First-principles data

We ran HSE06 at r2SCAN's lattice on a N antisite on the O site next to an O vacancy in orthorhombic disilicon dinitride oxide (Si₂N₂O) (space group Cmc2₁) (Cs geometry, charge q = -1) (remark: the structure may be metastable in r2SCAN) and found that its mean distance from N to 2 Si neighbours (for the defect's N) is 1.620 Å.
We ran HSE06 at r2SCAN's lattice on Bi on Si's site next to interstitial N in diamond cubic Si (space group Fd-3m) (charge +2, Cs symmetry) and found that its mean distance from N to 2 Si neighbours (for the defect's N, 64-site cell, one k-point) is 1.716 Å.
We ran RPBE at r2SCAN's lattice on N substituting for O next to F in an interstitial position in low quartz (silicon(IV) oxide) (C1 geometry, q = -1) and found that its mean distance from N to 2 Si neighbours (for the defect's N) is 1.722 Å and its bond length F-Si (at the defect) is 1.759 Å.